Calculations on RbKTl2In4Te4 [C2/m] with DFT-PBEsol yield an average distance from the In site to its 3 nearest neighbors of 3.178 Å. With DFT-HSE06, we obtain for ScIn2S4Br [C2/m] an average distance from the In site to its 3 nearest neighbors of 2.579 Å. Calculations on ordered Ba₀.₅Ca₀.₅InAs₀.₅P₀.₅ [C2/m] with DFT-r2SCAN yield an average distance from the In site to its 3 nearest neighbors of 2.766 Å.